Simulation summary

With LDA+SOC, we obtain for rhombohedral VO (space group R-3m, no. 166) a density of states N(E) averaged over approximately EF ± 0.2 eV of 0.664 states/eV per atom and a mean Fermi velocity ⟨vF⟩ of 4.809 10⁵ m/s.